According to harmonic transition-state theory on optB88-vdW//rev-vdW-DF2, the reaction Al(acac)(CH3)2* → Al(acac)(CH3)* + CH3* on Al/Ru-terminated RuAl(110) (acac: acetylacetonate) (remark: the same calculation in rev-vdW-DF2 missed its lab check on barriers) has a 200 °C forward rate constant, log10(k/s⁻¹) of 12.1, a 300 °C forward rate constant, log10(k/s⁻¹) of 12.2, a 400 °C forward rate constant, log10(k/s⁻¹) of 12.2, a log10 of the reverse reaction rate per site in s⁻¹ at unit coverages and 300 °C of 11.8 and a common logarithm of the reaction probability per molecule striking the surface from the gas at 300 °C of 0.0. At the harmonic transition-state theory on rev-vdW-DF2 level, the reaction Hf(NH3)(Cp)* → Hf(Cp)* + NH3* on Hf/N-terminated HfN(100) (remark: this method missed its lab check on barriers; only an estimate, as no saddle converged) shows a 200 °C forward rate constant, log10(k/s⁻¹) of 8.5, a 300 °C forward rate constant, log10(k/s⁻¹) of 9.3, a 400 °C forward rate constant, log10(k/s⁻¹) of 10.0 and a log10 of the reverse reaction rate per site in s⁻¹ at unit coverages and 300 °C of 7.2. According to harmonic transition-state theory on optB88-vdW//rev-vdW-DF2, H elimination from adsorbed cyclo[CH2CH2CH2CH2CH2CH] to adsorbed cyclo[CH2CH2CH2CH2CHCH] plus adsorbed H on the Si-terminated Mo5Si3(110) surface (remark: the same calculation in rev-vdW-DF2 missed its lab check on barriers; the barrier may be too low, as DFT didn't follow the whole path) has a 200 °C forward rate constant, log10(k/s⁻¹) of 1.7, a 300 °C forward rate constant, log10(k/s⁻¹) of 3.6, a 400 °C forward rate constant, log10(k/s⁻¹) of 5.0 and a log10 of the reverse reaction rate per site in s⁻¹ at unit coverages and 300 °C of -0.2. According to harmonic transition-state theory on rev-vdW-DF2, the reaction Rh(CH2CHCH2)(CO)2* → Rh(CH2CHCH2)(CO)* + CO* on Si-terminated MnP-type RhSi(011) (axes b < a < c) precovered with 3.8 CH2CHCH2 per nm² (1.58 nm² cell) (remark: this method missed its lab check on clean surfaces' barriers; the layer has a lower arrangement that the search missed; the layer rearranges into a higher form than its reference, and a lower one may exist; may be too fast, as any rise to the separated fragments isn't counted) has a 200 °C forward rate constant, log10(k/s⁻¹) of 10.9, a 300 °C forward rate constant, log10(k/s⁻¹) of 11.5 and a 400 °C forward rate constant, log10(k/s⁻¹) of 11.9.